1. Co(cyclo[CCHCHCHCH])Cp adsorbed on Co/Si-terminated CoSi(100): optB88-vdW//rev-vdW-DF2 (remark: the same calculation in rev-vdW-DF2 missed its lab check) E_form (ref. Co(s), CH4(g), H2(g)) 10.10 eV
2. interstitial F in non-crystalline In-Zn oxide of metal ratio In:Zn = 5:1, mean over sites, Fermi level at the conduction band minimum, against ½F2: DFT-r2SCAN (remark: a learned potential made the glass; not checked against measurements) defect formation energy, q = -1 -2.83 eV
3. Mo(PF3)4 adsorbed on Si-terminated tetragonal MoSi2(112): optB88-vdW//rev-vdW-DF2 (remark: the same calculation in rev-vdW-DF2 missed its lab check; the surface itself rearranges) formation energy ΔEf with respect to solid molybdenum and gaseous HF, PH3 and H2 -9.33 eV
4. BO adsorbed on Al/Ir-terminated IrAl(110): optB88-vdW//rev-vdW-DF2 (remark: the same calculation in rev-vdW-DF2 missed its lab check) E_form (ref. BH3(g), H2O(g), H2(g)) -2.35 eV
5. ring-C6 adsorbed on Al/Sc-terminated Al3Sc(111), ring-C6: a ring of bare carbon atoms: optB88-vdW//rev-vdW-DF2 (remark: the same calculation in rev-vdW-DF2 missed its lab check) formation energy (reference species: CH4(g), H2(g)) 9.18 eV
6. amorphous gallium zinc oxide (5:1 Ga:Zn) with one O replaced by N, at an O site originally bonded to Ga at 1.86 Å, Ga at 1.89 Å, Ga at 1.98 Å, Fermi level at the conduction band minimum, against ½N2 and ½O2: HISS (remark: a learned potential made the glass; not checked against measurements, and a related check on crystals missed; one site in one model; may include the glass's own relaxation) defect formation energy, q = +1 7.03 eV, defect formation energy, q = -1 2.65 eV
7. CH3CC adspecies on the Si termination of Mo5Si3(110): rev-vdW-DF2 (remark: this method missed its lab check) formation energy (reference species: CH4(g), H2(g)) 3.03 eV
8. nitrogen-on-oxygen substitutional defect in amorphous indium-gallium-zinc oxide (In:Ga:Zn molar ratio of 3:2:1), at an O site originally bonded to Ga at 1.88 Å, Zn at 2.15 Å, In at 2.17 Å, Ga at 2.25 Å, Fermi level at the conduction band minimum, against ½N2 and ½O2: DFT-r2SCAN (remark: a learned potential made the glass; not checked against measurements, and a related check on crystals missed; a single hole may be bound too weakly; one site in one model) defect formation energy, q = 0 4.43 eV
9. cyclo-CCCH2CH2CCHCHCH2_ads at the Rh(211) surface: rev-vdW-DF2 (remark: this method missed its lab check) formation energy (reference species: CH4(g), H2(g)) 6.88 eV
10. interstitial O in amorphous In-Ga oxide (In:Ga = 1:2), at a site where it rests at charge 0 as a peroxide ion, with O bonded to Ga at 1.88 Å, Ga at 2.12 Å, and O bonded to Ga at 2.00 Å, Ga at 2.01 Å, Fermi level at the conduction band minimum, against ½O2: DFT-HSE06 (remark: a learned potential made the glass; not checked against measurements, and a related check on crystals missed; one site in one model; includes a lasting rearrangement of the glass) defect formation energy, q = -2 -1.94 eV
11. interstitial Cl in amorphous Ga-Zn oxide (Ga:Zn = 2:1), at a site where it rests at charge -1 as a chloride ion, with Cl bonded to Ga at 2.26 Å, Zn at 2.55 Å, Fermi level at the conduction band minimum, against ½Cl2: HSE06 (relaxed in HSE06) (remark: a learned potential made the glass; not checked against measurements; one site in one model; includes a lasting rearrangement of the glass) defect formation energy, q = -1 -0.36 eV
12. atomic O adsorbed on Ru(0001) precovered with 1.3 dmpd per nm², 1.59 nm² cell, dmpd: 2,4-dimethylpentadienyl: rev-vdW-DF2 (remark: this method missed its lab check on clean surfaces) formation energy (reference species: H2O(g), H2(g)) -0.59 eV
13. adsorbed SiHCH3 on the silicon-terminated (210) surface of TiSi (indexed with b < c < a): optB88-vdW//rev-vdW-DF2 (remark: the same calculation in rev-vdW-DF2 missed its lab check) E_form (ref. CH4(g), SiH4(g), H2(g)) -0.37 eV
14. CH3CHCH3 surface species on an WSi2(112) slab (tetragonal, Si-terminated): RPBE//rev-vdW-DF2 (remark: the same calculation in rev-vdW-DF2 missed its lab check) formation energy (reference species: CH4(g), H2(g)) 1.62 eV
15. Ni(Me-amd) adsorbed on Al/Ni-terminated NiAl(110), Me-amd: N,N'-dimethylacetamidinate: optB88-vdW//rev-vdW-DF2 (remark: the same calculation in rev-vdW-DF2 missed its lab check) formation energy ΔEf with respect to solid nickel and gaseous CH4, NH3 and H2 3.68 eV
16. near-interfacial V_Si center in a Si4O5N2-on-Si(001) stack, 3.3 Å into the Si from interface 2, at a site bonded to 4 Si, Fermi level at the VBM of Si, against Si: DFT-HSE06 (remark: one site in one model; probably a metastable form; not converged with the cell's size; not checked against measurements) formation energy (q = -1) 4.42 eV
17. nitrogen-on-oxygen substitutional defect in amorphous indium-gallium-zinc oxide (In:Ga:Zn molar ratio of 1:4:1), at an O site originally bonded to Ga at 1.83 Å, Ga at 1.87 Å, In at 2.25 Å, Fermi level at the conduction band minimum, against ½N2 and ½O2: DFT-r2SCAN (remark: a learned potential made the glass; not checked against measurements, and a related check on crystals missed; a single hole may be bound too weakly; one site in one model) defect formation energy, q = 0 4.52 eV
18. CH2CH(O)CH2NC adsorbate on Ni-terminated δ-Ni2Si(100) (lattice axes b < a < c): optB88-vdW//rev-vdW-DF2 (remark: the same calculation in rev-vdW-DF2 missed its lab check) formation energy referenced to gas-phase CH4, NH3, H2O and H2 4.53 eV
19. interstitial N2 molecule in 4:1:1 amorphous In-Ga-Zn oxide (ratio In:Ga:Zn), at a site beside a void where it rests at charge 0 as an N2 molecule, with N bonded to In at 2.41 Å, and N bonded to no metal, Fermi level at the conduction band minimum, against N2 gas: HSE06 (relaxed in HSE06) (remark: a learned potential made the glass; not checked against measurements; without dispersion; one site in one model) defect formation energy, q = 0 1.06 eV
20. O vacancy near the interface of m-HfO2(001) on a-SiO2, 0.2 Å into the monoclinic HfO2 from interface 1, at a site bonded to 2 Hf + 1 Si, Fermi level at the VBM of monoclinic HfO2, against O2 molecules: DFT-HSE06 (remark: one site in one model; not checked against measurements) formation energy (q = +1) 2.87 eV, formation energy (q = 0) 5.53 eV, formation energy (q = -1) 10.85 eV, formation energy (q = -2) 16.43 eV
21. adsorbed CHC(C)OH on Ir(211): RPBE//rev-vdW-DF2 (remark: the same calculation in rev-vdW-DF2 missed its lab check) E_form (ref. CH4(g), H2O(g), H2(g)) 3.75 eV
22. one added water molecule (whole or as two hydroxyls) in amorphous In-Zn oxide (In:Zn = 1:3), at a site beside a void where it rests at charge 0 as two hydroxyls, with O bonded to Zn at 1.95 Å, Zn at 2.09 Å, Zn at 2.13 Å, and O bonded to Zn at 2.01 Å, In at 2.19 Å, Zn at 2.46 Å, Fermi level at the conduction band minimum, against water vapour: DFT-HSE06 (remark: a learned potential made the glass; not checked against measurements, and a related check on crystals missed; without dispersion; one site in one model; includes a lasting rearrangement of the glass) defect formation energy, q = 0 -0.54 eV
23. adsorbed CHCCHC on Cu(111): RPBE//rev-vdW-DF2 (remark: the same calculation in rev-vdW-DF2 missed its lab check) formation energy (reference species: CH4(g), H2(g)) 8.82 eV
24. CH3N on a C54 TiSi2(131) surface terminated by both Si and Ti atoms (indexed with a < b < c): r2SCAN+rVV10//rev-vdW-DF2 (remark: the same calculation in rev-vdW-DF2 missed its lab check) E_form (ref. CH4(g), NH3(g), H2(g)) -0.33 eV
25. fluorine-on-oxygen substitutional defect in amorphous indium-gallium-zinc oxide (In:Ga:Zn molar ratio of 2:1:2), at an O site originally bonded to Ga at 1.80 Å, Zn at 1.96 Å, In at 2.10 Å, Fermi level at the conduction band minimum, against ½F2 and ½O2: DFT-HSE06 (remark: a learned potential made the glass; not checked against measurements; one site in one model) defect formation energy, q = +1 -0.49 eV
26. Ta(CH3)2(NH3)Cl2_ad on N-term. ε-TaN(10-11): RPBE//rev-vdW-DF2 (remark: the same calculation in rev-vdW-DF2 missed its lab check) formation energy w.r.t. Ta(s) + CH4(g) + HCl(g) + NH3(g) + H2(g) -2.16 eV
27. F interstitial in 5:1:6 (In:Ga:Zn) amorphous In-Ga-Zn oxide, at a site where it rests at charge -1 as a fluoride ion, with F bonded to Ga at 1.98 Å, Zn at 2.30 Å, Fermi level at the conduction band minimum, against ½F2: HISS (remark: a learned potential made the glass; not checked against measurements; one site in one model) defect formation energy, q = -1 -3.64 eV
28. B2 adsorbed on CoAl(110) exposing both Al and Co atoms: optB88-vdW//rev-vdW-DF2 (remark: the same calculation in rev-vdW-DF2 missed its lab check; the surface itself rearranges) formation energy (reference species: BH3(g), H2(g)) -0.82 eV
29. amorphous gallium zinc oxide (1:5 Ga:Zn) with one O replaced by N, at an O site originally bonded to Ga at 1.84 Å, Zn at 1.96 Å, Zn at 2.06 Å, Zn at 2.15 Å, Fermi level at the conduction band minimum, against ½N2 and ½O2: DFT-r2SCAN (remark: a learned potential made the glass; not checked against measurements, and a related check on crystals missed; one site in one model) defect formation energy, q = +1 5.91 eV, defect formation energy, q = -1 3.49 eV
30. SiHN(CH3)2 adsorbed on the (010) surface of NiSi with mixed Ni/Si termination (lattice parameters b < a < c): rev-vdW-DF2 (remark: this method missed its lab check) formation energy referenced to gas-phase CH4, NH3, SiH4 and H2 -0.33 eV
31. adsorbed CHCHCHC on W(110): optB88-vdW//rev-vdW-DF2 (remark: the same calculation in rev-vdW-DF2 missed its lab check) formation energy (reference species: CH4(g), H2(g)) 2.40 eV
32. nitrogen-on-oxygen substitutional defect in amorphous indium-gallium-zinc oxide (In:Ga:Zn molar ratio of 1:3:2), at an O site originally bonded to Ga at 1.84 Å, Zn at 1.89 Å, In at 2.16 Å, Fermi level at the conduction band minimum, against ½N2 and ½O2: DD-PBE0 (remark: a learned potential made the glass; not checked against measurements, and a related check on crystals missed; a single hole may be bound too weakly; one site in one model; may include the glass's own relaxation) defect formation energy, q = 0 4.47 eV